Computed values

RPBE at r2SCAN's lattice run on HfO2 [Pca21], interstitial H, charge -1, C1 symmetry finished: average distance between the defect H and its 2 neighbouring Hf atoms in a supercell of 96 lattice sites sampled at a single k-point = 1.970 Å